Simulation summary

According to DFT-HSE06, a Mn-on-Sn substitution (MnSn) in rutile stannic oxide (space group P42/mnm) (charge 0, spin 3/2, about D2h symmetry) has an integrated spin density summed over all Mn sites of 3.06 electrons, an integrated spin density summed over all O sites of -0.09 electrons and an integrated spin density summed over all Sn sites of 0.03 electrons.